Relaxed structures from a DFT study of interstitial O near the interface of amorphous HfO2 on amorphous Al2O3

They can include metastable forms and reference structures, such as a clean host or a free molecule. Learned potentials proposed many of the starting structures, and made any amorphous part.

A periodic cell (Al52Hf40O159, charge +2), relaxed in r2SCAN:
251
Lattice="11 0 0 0 11 0 0 0 23.3476" pbc="T T T"
Al 3.318 7.114 -0.002
O 0.743 4.481 0.123
Hf 0.063 6.516 0.186
Hf 1.172 9.445 0.308
Hf 4.669 2.291 0.439
O 2.401 0.128 0.523
O 9.652 3.076 0.501
O 3.762 5.4 0.517
O 7.123 7.228 0.637
Hf 8.152 1.845 0.814
Hf 4.508 9.961 0.912
Hf 8.088 8.901 1.048
O 10.082 8.216 1.103
O 1.733 7.554 1.177
O 4.42 7.77 1.32
O 8.577 10.974 1.475
O 0.944 1.894 1.644
O 7.494 4.947 1.577
O 6.313 9.78 1.722
Hf 5.377 5.785 1.812
O 4.395 1.136 2.007
O 5.056 3.739 2.007
O 10.248 5.687 2.033
Hf 0.06 3.739 2.108
O 0.912 9.759 2.35
O 3.469 9.895 2.619
Hf 2.273 0.628 2.685
O 7.044 1.742 2.69
O 1.673 4.341 2.962
Hf 2.949 7.954 3.026
Hf 10.735 8.109 3.07
O 8.428 8.969 3.125
Hf 8.422 5.231 3.324
Hf 7.367 10.822 3.27
O 3.958 6.228 3.352
O 9.515 3.45 3.501
O 6.593 6.431 3.494
Hf 5.206 2.551 3.657
O 1.29 7.007 3.688
O 3.36 1.756 4.079
O 9.414 6.915 4.178
O 1.1 0.785 4.354
O 7.063 3.986 4.355
O 8.832 0.489 4.525
Hf 2.498 5.175 4.522
O 4.434 4.151 4.669
Hf 7.443 7.934 4.702
O 6.302 9.75 4.665
O 3.18 8.522 4.934
O 10.789 9.027 4.88
Hf 8.338 2.477 5.035
O 6.326 1.663 5.288
Hf 10.633 10.966 5.427
O 1.772 3.507 5.496
Hf 5.727 5.556 5.546
O 7.745 6.075 5.757
O 5.706 7.587 5.824
Hf 2.368 1.522 5.913
Hf 4.601 9.327 5.959
O 4.077 0.326 6.115
O 10.215 1.989 6.139
O 10.064 5.082 6.141
O 1.307 6.089 6.062
Hf 10.467 7.18 6.085
O 8.567 8.634 6.178
O 3.812 5.877 6.438
O 4.102 2.887 6.694
O 1.301 10.943 6.732
O 8.111 3.172 6.901
Hf 0.671 4.164 7.045
Hf 5.642 1.213 7.245
O 0.832 8.248 7.326
O 3.714 3.911 7.384
O 9.837 10.611 7.4
O 6.265 5.019 7.459
Hf 8.427 5.102 7.468
O 7.668 0.821 7.601
Hf 2.446 7.072 7.649
Hf 7.895 9.822 7.577
O 5.843 10.133 7.627
O 1.599 2.378 7.793
O 3.674 8.742 7.806
O 9.548 6.93 7.864
Hf 9.407 1.81 8.065
O 10.098 3.811 8.416
O 1.603 5.35 8.393
Hf 0.597 10.006 8.39
O 3.921 0.874 8.657
O 5.895 2.499 8.856
Hf 5.15 4.401 9
O 8.343 9.2 9.35
O 10.931 0.84 9.357
Hf 4.264 9.954 9.391
O 8.323 5.457 9.536
O 4.222 6.12 9.517
Hf 2.261 1.77 9.61
O 3.316 3.637 9.689
O 2.126 10.428 9.693
Hf 9.425 7.343 9.866
O 2.08 7.376 9.85
O 10.926 8.76 9.923
O 8.801 2.236 9.985
O 5.78 8.519 10.061
Hf 2.186 5.348 10.32
O 5.903 10.986 10.335
O 0.887 3.786 10.512
Hf 9.587 4.058 10.52
Hf 5.652 1.892 10.842
O 5.734 4.028 10.912
O 10.557 6.052 10.978
Hf 4.613 7.277 11.11
Hf 7.276 9.636 11.076
O 3.767 1.571 11.234
O 3.595 9.045 11.213
Hf 10.197 0.871 11.299
Hf 1.486 8.933 11.353
O 1.326 1.46 11.549
O 8.422 7.91 11.515
O 8.253 0.302 11.759
O 3.198 6.02 12.019
O 10.216 2.733 12.077
O 8.324 4.47 12.1
O 6.227 6.525 12.107
O 10.983 10.151 12.103
Al 0.925 3.199 12.199
Al 6.608 4.786 12.182
Al 2.769 1.22 12.711
O 6.484 2.086 12.686
Al 10.764 6.288 12.756
O 1.115 7.489 12.812
Al 7.572 7.377 13.025
O 6.841 9.118 13
O 0.7 4.804 13.062
O 2.135 10.468 13.209
Al 8.13 1.341 13.345
O 2.268 2.912 13.354
O 4.281 0.63 13.6
O 9.119 6.369 13.583
Al 2.736 6.627 13.648
O 9.843 0.757 13.662
O 6.635 4.585 13.932
O 3.611 8.196 13.915
Al 0.352 10.69 13.884
Al 8.435 4.553 14.04
Al 5.632 1.554 14.182
Al 3.603 10.03 14.244
O 8.654 2.808 14.301
O 7.027 0.486 14.533
O 4.392 5.857 14.462
Al 1.539 4.105 14.67
Al 6.838 9.722 14.683
O 6.785 7.322 14.752
O 0.879 1.216 14.886
Al 10.241 2.126 14.92
Al 4.925 7.524 15.01
O 1.957 5.861 15.076
Al 5.383 4.598 15.156
O 10.838 9.643 15.207
O 10.835 3.843 15.308
O 5.179 9.496 15.293
O 5.216 2.782 15.403
O 8.24 9.19 15.619
O 8.451 5.212 15.815
O 3.103 10.841 15.756
Al 8.224 7.321 15.92
Al 2.208 1.362 16.033
O 2.41 3.216 15.981
O 9.994 7.087 16.226
O 9.668 1.219 16.327
Al 10.268 5.203 16.446
Al 9.333 10.422 16.364
Al 0.072 8.461 16.503
O 4.295 7.325 16.661
Al 2.312 6.27 16.82
O 5.859 4.897 16.885
Al 4.346 10.31 16.999
O 1.638 7.927 17.147
Al 5.526 2.378 17.176
Al 7.645 4.668 17.336
O 0.759 5.497 17.348
O 5.35 0.699 17.389
O 7.262 2.856 17.352
O 7.353 7.172 17.488
Al 8.529 1.663 17.567
O 10.357 9.693 17.632
O 8.028 10.985 17.612
O 2.522 1.559 17.737
Al 2.554 3.399 17.775
Al 5.602 7.612 17.806
O 9.611 4.392 17.947
O 3.214 5.175 17.914
O 5.506 9.324 18.013
O 2.957 10.078 18.183
O 4.43 3.159 18.42
Al 4.927 4.973 18.466
Al 2.123 8.666 18.682
Al 6.829 10.292 18.667
O 1.186 3.53 18.942
Al 0.18 5.024 19.016
O 9.123 2.073 19.145
O 7.621 5.133 19.074
Al 2.694 0.508 19.237
O 5.328 6.584 19.179
Al 10.693 10.38 19.232
Al 7.993 6.998 19.272
O 0.863 0.635 19.524
O 9.707 6.93 19.511
O 7.602 8.888 19.497
Al 8.825 3.858 19.596
O 0.695 9.003 19.679
O 1.113 6.255 19.949
O 3.068 7.911 19.931
O 6.699 0.443 20.101
Al 1.007 2.293 20.186
O 2.76 1.979 20.293
O 5.37 4.436 20.279
Al 3.988 3.202 20.375
Al 0.009 7.566 20.433
O 9.454 10.802 20.391
Al 8.263 1.293 20.538
O 10.284 4.245 20.538
O 3.788 10.632 20.529
Al 2.692 6.296 20.754
O 7.867 3.067 20.907
Al 5.729 6.096 20.984
O 7.263 6.994 21.016
O 2.985 4.519 21.104
Al 3.981 8.882 21.133
Al 7.234 8.74 21.203
Al 5.277 0.323 21.253
O 5.076 2.251 21.425
O 5.651 9.379 21.6
Al 6.385 3.498 21.654
O 4.322 6.957 21.715
O 0.455 2.387 21.888
Al 9.538 10.641 22.131
O 0.107 8.083 22.153
O 8.461 1.014 22.328
Al 10.362 3.845 22.323
O 6.375 5.105 22.434
O 1.945 6.32 22.415
O 8.403 9.303 22.418
O 9.441 5.526 22.716
O 3.105 8.934 22.778
Al 2.501 4.532 22.875
O 0.074 10.942 22.894
O 5.144 0.417 23.032
O 2.801 2.769 23.218
Al 1.32 1.514 23.25
O 6.604 2.735 23.33
Al 7.782 5.719 23.315

A periodic cell (Al52Hf40O159, charge +2), relaxed in r2SCAN:
251
Lattice="11 0 0 0 11 0 0 0 23.3476" pbc="T T T"
O 0.778 4.519 0.16
Hf 0.081 6.551 0.2
Hf 1.188 9.474 0.319
Hf 4.715 2.375 0.454
O 9.705 3.092 0.541
O 3.78 5.459 0.498
O 2.429 0.158 0.569
O 7.115 7.25 0.65
Hf 8.194 1.859 0.827
Hf 4.533 10.003 0.889
O 1.773 7.551 1.118
O 10.111 8.273 1.118
Hf 8.088 8.945 1.071
O 4.423 7.878 1.258
O 8.611 10.987 1.482
O 7.542 4.977 1.585
O 1.009 1.948 1.71
O 6.333 9.849 1.724
Hf 5.39 5.886 1.808
O 5.124 3.833 1.965
O 4.421 1.292 2.051
O 10.291 5.743 2.058
Hf 0.102 3.795 2.168
O 1.059 9.652 2.388
O 7.088 1.783 2.658
O 3.593 10.025 2.653
Hf 2.388 0.732 2.762
Hf 2.886 8.148 2.973
O 1.698 4.378 3.086
Hf 10.69 8.119 3.106
O 8.421 8.977 3.137
O 3.918 6.408 3.25
Hf 7.368 10.87 3.324
Hf 8.402 5.229 3.354
O 9.539 3.478 3.526
O 6.586 6.441 3.498
Hf 5.266 2.672 3.657
O 1.293 7.076 3.667
O 3.423 1.889 4.165
O 9.39 6.907 4.213
O 1.291 0.621 4.439
O 7.069 3.967 4.367
O 8.937 0.497 4.468
O 4.476 4.328 4.533
Hf 2.577 5.444 4.484
Hf 7.42 7.934 4.709
O 6.309 9.737 4.674
O 3.161 8.56 4.91
O 10.76 9.046 4.913
Hf 8.35 2.458 5.04
O 6.404 1.565 5.174
O 1.096 3.127 5.289
Hf 10.72 10.993 5.457
Hf 5.671 5.568 5.657
O 2.33 3.729 5.767
O 7.69 6.067 5.804
O 5.722 7.596 5.851
O 1.205 6.077 6.027
Hf 4.594 9.276 5.984
O 4.136 0.261 6.086
Hf 2.593 1.591 6.063
Hf 10.394 7.201 6.13
O 10.147 1.962 6.177
O 9.956 5.089 6.174
O 8.546 8.62 6.196
O 3.739 5.97 6.375
O 1.365 0.034 6.872
O 8.038 3.149 6.921
O 4.369 2.834 7.02
Hf 0.535 4.146 7.028
Hf 5.633 1.233 7.188
O 0.817 8.222 7.326
O 9.871 10.564 7.421
O 7.685 0.769 7.55
Hf 8.336 5.086 7.515
O 6.191 5.044 7.566
Hf 2.461 6.966 7.594
Hf 7.885 9.783 7.618
O 5.835 10.082 7.682
O 1.586 2.433 7.807
O 3.626 8.692 7.809
O 9.47 6.941 7.9
Hf 9.379 1.752 8.082
O 10.035 3.78 8.423
O 1.453 5.352 8.39
Hf 0.623 9.942 8.388
O 3.848 0.772 8.664
Hf 4.846 4.013 8.673
O 5.984 2.346 8.954
O 4.008 5.96 9.296
O 10.976 0.815 9.371
O 8.406 9.246 9.418
Hf 4.27 9.886 9.381
Hf 2.2 1.648 9.619
O 8.337 5.447 9.582
O 3.113 3.541 9.666
O 2.115 10.334 9.778
Hf 9.383 7.295 9.903
O 1.985 7.359 9.887
O 8.836 2.157 10.015
O 5.827 8.422 9.996
O 10.966 8.665 9.974
Hf 2.086 5.259 10.291
O 0.75 3.758 10.546
Hf 9.556 4.019 10.539
O 5.811 10.907 10.45
O 5.569 3.996 10.802
Hf 5.606 1.859 10.89
Hf 4.651 7.061 10.876
O 10.537 6.019 11.006
Hf 7.24 9.602 11.097
O 3.703 1.531 11.226
O 3.628 8.821 11.151
Hf 10.167 0.847 11.305
Hf 1.513 8.907 11.395
O 8.372 7.859 11.532
O 1.276 1.435 11.586
O 8.218 0.276 11.79
O 3.176 6.007 11.953
O 10.162 2.689 12.139
O 8.244 4.392 12.076
Al 6.512 4.676 12.098
O 6.184 6.438 12.054
O 10.963 10.115 12.105
Al 0.873 3.163 12.226
Al 2.742 1.21 12.717
O 6.466 2.109 12.71
Al 10.738 6.258 12.775
O 1.095 7.45 12.841
Al 7.496 7.303 13.009
O 6.807 9.066 13.013
O 0.671 4.775 13.082
O 2.133 10.431 13.187
Al 8.116 1.328 13.354
O 2.253 2.905 13.352
O 4.262 0.626 13.602
O 9.073 6.304 13.57
Al 2.72 6.622 13.603
O 9.815 0.717 13.69
O 6.576 4.556 13.89
Al 0.331 10.664 13.882
Al 8.37 4.522 14.006
O 3.548 8.192 13.968
Al 5.613 1.545 14.193
O 8.629 2.791 14.325
Al 3.59 10.013 14.251
O 4.367 5.842 14.443
O 7.002 0.47 14.531
Al 1.532 4.096 14.669
Al 6.825 9.706 14.675
O 6.751 7.272 14.752
O 0.878 1.196 14.867
Al 10.229 2.108 14.918
Al 4.893 7.516 14.997
Al 5.362 4.583 15.145
O 1.962 5.847 15.061
O 10.829 9.624 15.213
O 10.836 3.815 15.329
O 5.169 9.483 15.297
O 5.205 2.764 15.425
O 8.225 9.169 15.612
O 8.433 5.186 15.809
O 3.102 10.844 15.757
Al 8.207 7.3 15.9
Al 2.198 1.36 16.027
O 2.407 3.209 15.979
O 9.982 7.069 16.209
O 9.679 1.205 16.336
Al 10.258 5.19 16.429
Al 9.32 10.407 16.361
Al 0.057 8.446 16.507
O 4.279 7.296 16.654
Al 2.326 6.274 16.798
O 5.848 4.892 16.877
Al 4.336 10.308 17.002
O 1.63 7.919 17.143
Al 5.526 2.365 17.192
Al 7.622 4.659 17.323
O 0.756 5.499 17.332
O 5.355 0.684 17.429
O 7.261 2.849 17.366
O 7.35 7.172 17.48
Al 8.535 1.654 17.569
O 10.345 9.683 17.637
O 8.013 10.983 17.596
O 2.523 1.558 17.732
Al 2.556 3.394 17.773
Al 5.596 7.606 17.789
O 3.206 5.17 17.904
O 9.623 4.401 17.959
O 5.488 9.312 18.005
O 2.945 10.085 18.179
O 4.431 3.161 18.421
Al 4.915 4.976 18.457
Al 2.116 8.666 18.674
Al 6.795 10.318 18.652
O 1.189 3.537 18.941
Al 0.195 5.04 19.018
O 9.149 2.065 19.139
O 7.655 5.142 19.06
Al 2.696 0.52 19.239
O 5.332 6.581 19.164
Al 10.699 10.39 19.233
Al 7.997 7.041 19.263
O 0.867 0.651 19.535
O 9.711 6.947 19.507
O 7.59 8.917 19.486
Al 8.854 3.849 19.601
O 0.7 9.013 19.676
O 1.127 6.283 19.921
O 3.088 7.93 19.908
O 6.709 0.458 20.101
Al 1.013 2.31 20.208
O 2.77 2.001 20.285
O 5.399 4.452 20.261
Al 4.007 3.217 20.374
Al 0.014 7.581 20.439
O 9.469 10.799 20.403
Al 8.281 1.291 20.541
O 3.812 10.664 20.507
O 10.309 4.245 20.55
Al 2.707 6.32 20.734
O 7.879 3.069 20.882
Al 5.738 6.115 20.983
O 7.264 7.026 20.994
O 3.014 4.545 21.087
Al 3.988 8.91 21.119
Al 7.237 8.774 21.203
Al 5.291 0.36 21.262
O 5.099 2.28 21.417
Al 6.417 3.516 21.649
O 5.654 9.416 21.615
O 4.333 6.991 21.697
O 0.496 2.413 21.921
Al 9.557 10.649 22.15
O 0.097 8.105 22.15
O 8.492 1.034 22.326
Al 10.397 3.866 22.361
O 6.405 5.128 22.418
O 1.947 6.336 22.375
O 8.404 9.321 22.426
O 9.461 5.539 22.727
O 3.081 8.982 22.731
Al 2.523 4.574 22.87
O 0.086 10.971 22.93
O 5.156 0.476 23.041
O 2.835 2.815 23.225
Al 1.362 1.556 23.307
O 6.657 2.761 23.312
Al 7.8 5.74 23.33
Al 3.307 7.159 23.324

A periodic cell (Al52Hf40O159, charge +1, net moment 1 μB), relaxed in r2SCAN:
251
Lattice="11 0 0 0 11 0 0 0 23.3476" pbc="T T T"
O 0.75 4.492 0.124
Hf 0.066 6.528 0.187
Hf 1.173 9.46 0.316
Hf 4.676 2.3 0.447
O 2.398 0.144 0.513
O 9.658 3.085 0.507
O 3.764 5.412 0.508
O 7.141 7.239 0.628
Hf 8.158 1.853 0.817
Hf 4.52 9.966 0.904
O 10.096 8.237 1.095
Hf 8.098 8.913 1.054
O 1.739 7.559 1.165
O 4.431 7.787 1.299
O 8.588 10.982 1.464
O 0.957 1.917 1.649
O 7.498 4.958 1.599
O 6.323 9.792 1.719
Hf 5.362 5.795 1.829
O 4.394 1.145 2
O 5.059 3.747 1.992
O 10.267 5.717 2.033
Hf 0.074 3.769 2.126
O 0.918 9.761 2.349
O 3.467 9.911 2.587
Hf 2.292 0.649 2.687
O 7.047 1.75 2.67
O 1.678 4.359 2.988
Hf 2.939 7.975 3.018
Hf 10.731 8.106 3.074
O 8.442 8.978 3.12
O 3.94 6.253 3.317
Hf 7.369 10.838 3.278
Hf 8.403 5.229 3.366
O 9.53 3.467 3.515
O 6.574 6.444 3.505
Hf 5.222 2.6 3.682
O 1.292 7.031 3.702
O 3.381 1.769 4.083
O 9.42 6.914 4.186
O 7.065 3.957 4.342
O 1.123 0.783 4.356
O 8.862 0.493 4.505
Hf 2.539 5.184 4.56
O 4.457 4.199 4.655
Hf 7.461 7.938 4.703
O 6.317 9.753 4.653
O 3.198 8.586 4.892
O 10.799 9.029 4.882
Hf 8.35 2.47 5.041
O 6.357 1.627 5.264
Hf 10.653 10.964 5.427
O 1.8 3.503 5.519
Hf 5.681 5.601 5.588
O 7.742 6.04 5.728
Hf 2.399 1.514 5.924
O 5.792 7.635 5.882
Hf 4.614 9.311 5.969
O 4.097 0.288 6.104
O 10.221 1.986 6.145
O 10.062 5.074 6.149
O 1.294 6.062 6.069
Hf 10.485 7.18 6.095
O 8.592 8.624 6.177
O 3.784 6.074 6.331
O 4.131 2.686 6.71
O 1.316 10.944 6.742
O 8.101 3.167 6.903
Hf 0.677 4.163 7.052
Hf 5.656 1.185 7.236
O 0.865 8.224 7.326
O 3.801 3.786 7.355
O 9.857 10.584 7.39
O 6.249 5.039 7.48
Hf 8.419 5.096 7.461
O 7.696 0.804 7.582
Hf 2.515 7.027 7.607
Hf 7.908 9.805 7.575
O 5.86 10.119 7.64
O 1.59 2.378 7.815
O 3.663 8.756 7.815
O 9.546 6.93 7.864
Hf 9.422 1.795 8.068
O 10.093 3.801 8.414
O 1.587 5.378 8.416
Hf 0.616 9.974 8.384
O 3.913 0.852 8.668
O 5.898 2.469 8.856
Hf 5.108 4.357 8.983
O 10.903 0.804 9.361
O 4.185 6.1 9.431
O 8.357 9.203 9.358
Hf 4.256 9.957 9.398
O 8.335 5.455 9.532
Hf 2.284 1.773 9.613
O 2.119 10.409 9.711
O 3.275 3.634 9.771
Hf 9.428 7.337 9.866
O 10.954 8.723 9.924
O 8.79 2.232 9.982
O 2.183 7.389 9.996
O 5.765 8.503 10.054
Hf 2.16 5.322 10.344
O 5.913 10.976 10.323
O 0.821 3.798 10.523
Hf 9.576 4.051 10.516
Hf 5.668 1.878 10.845
O 5.729 4.012 10.896
O 10.553 6.057 10.989
Hf 4.523 7.271 11.041
Hf 7.258 9.616 11.067
O 3.79 1.53 11.247
Hf 10.183 0.854 11.291
O 3.622 9.09 11.262
Hf 1.506 8.938 11.368
O 1.326 1.466 11.537
O 8.395 7.886 11.505
O 8.242 0.292 11.759
O 3.217 5.964 12.046
O 10.19 2.709 12.089
O 8.301 4.476 12.092
O 6.166 6.536 12.083
O 10.967 10.146 12.109
Al 0.897 3.186 12.201
Al 6.58 4.808 12.158
Al 2.767 1.219 12.707
O 6.479 2.076 12.696
Al 10.754 6.29 12.763
O 1.117 7.478 12.832
Al 7.528 7.369 13.009
O 6.841 9.119 13.003
O 0.672 4.792 13.07
O 2.122 10.472 13.21
Al 8.121 1.336 13.343
O 2.251 2.908 13.35
O 4.261 0.638 13.632
O 9.098 6.371 13.584
O 9.821 0.743 13.684
Al 2.732 6.617 13.65
O 6.617 4.599 13.914
O 3.58 8.197 13.945
Al 0.337 10.688 13.883
Al 8.415 4.554 14.021
Al 5.626 1.553 14.19
Al 3.584 10.027 14.248
O 8.641 2.811 14.302
O 7.021 0.485 14.542
O 4.379 5.865 14.491
Al 1.528 4.095 14.666
Al 6.832 9.721 14.682
O 6.767 7.321 14.75
O 0.867 1.214 14.886
Al 10.227 2.123 14.919
Al 4.909 7.532 15.018
O 1.945 5.848 15.077
Al 5.382 4.608 15.153
O 10.829 9.641 15.211
O 10.83 3.833 15.319
O 5.173 9.5 15.295
O 5.217 2.797 15.398
O 8.233 9.186 15.62
O 8.44 5.21 15.809
O 3.075 10.819 15.764
Al 8.217 7.314 15.905
Al 2.198 1.353 16.032
O 2.404 3.208 15.979
O 9.988 7.083 16.222
O 9.663 1.22 16.333
Al 10.259 5.197 16.441
Al 9.328 10.422 16.357
Al 0.062 8.459 16.503
O 4.295 7.345 16.675
Al 2.295 6.264 16.816
O 5.857 4.899 16.886
Al 4.343 10.306 16.992
O 1.63 7.925 17.144
Al 5.517 2.389 17.167
Al 7.642 4.666 17.334
O 0.746 5.497 17.348
O 5.322 0.714 17.35
O 7.255 2.855 17.356
O 7.355 7.176 17.485
Al 8.523 1.663 17.568
O 10.348 9.694 17.632
O 8.02 10.986 17.607
O 2.509 1.557 17.736
Al 2.546 3.395 17.772
Al 5.607 7.623 17.81
O 9.601 4.387 17.941
O 3.207 5.176 17.905
O 5.516 9.337 18.019
O 2.961 10.076 18.187
O 4.423 3.165 18.417
Al 4.919 4.981 18.462
Al 2.123 8.664 18.676
Al 6.851 10.278 18.68
O 1.178 3.534 18.941
Al 0.172 5.031 19.018
O 9.127 2.071 19.142
O 7.621 5.135 19.071
Al 2.695 0.509 19.237
O 5.326 6.588 19.177
Al 10.694 10.381 19.231
Al 8.001 6.994 19.267
O 0.864 0.634 19.531
O 9.718 6.913 19.5
O 7.627 8.884 19.5
Al 8.824 3.858 19.593
O 0.692 9 19.668
O 1.121 6.258 19.941
O 3.07 7.916 19.928
O 6.704 0.443 20.094
Al 1.008 2.297 20.187
O 2.761 1.985 20.286
O 5.369 4.443 20.275
Al 3.99 3.207 20.373
Al 0.013 7.564 20.429
O 9.455 10.804 20.39
Al 8.265 1.296 20.537
O 10.279 4.248 20.539
O 3.792 10.64 20.526
Al 2.697 6.302 20.752
O 7.86 3.067 20.892
Al 5.734 6.098 20.984
O 7.267 6.995 21.003
O 2.986 4.524 21.098
Al 3.983 8.888 21.13
Al 5.282 0.331 21.249
Al 7.242 8.736 21.207
O 5.082 2.253 21.411
O 5.657 9.382 21.583
Al 6.388 3.501 21.654
O 4.326 6.962 21.708
O 0.46 2.397 21.889
O 0.1 8.085 22.141
Al 9.538 10.647 22.133
O 8.466 1.024 22.321
Al 10.365 3.855 22.332
O 6.39 5.109 22.428
O 1.948 6.329 22.405
O 8.405 9.31 22.415
O 9.442 5.527 22.719
O 3.106 8.944 22.767
Al 2.505 4.542 22.873
O 0.072 10.95 22.893
O 5.155 0.424 23.024
O 2.81 2.78 23.212
Al 1.325 1.531 23.258
O 6.611 2.739 23.32
Al 7.787 5.715 23.338
Al 3.318 7.125 23.342
